Calculated properties

Task: estimate the r²SCAN result for yttrium dialuminide (YAl2) in P6/mmm, No. 191.
Answer: density of states within about 0.2 eV of the Fermi level 0.388 states/eV per atom and mean Fermi velocity 6.321 10⁵ m/s

Q: What does PBE0 give for SrLuAuSTe2 in Cmcm, No. 63?
A: The calculated band gap is 2.11 eV.